First-principles data

| formula | space group | theory | result |
|---|---|---|---|
| Mo4Te3 | C2/m, monoclinic | r2SCAN+rVV10 | volume 24.1 Å^3/atom |
| ScFe3Al2 | C2/m, monoclinic | r2SCAN | total magnetic moment per atom 0.98 Bohr magnetons per atom |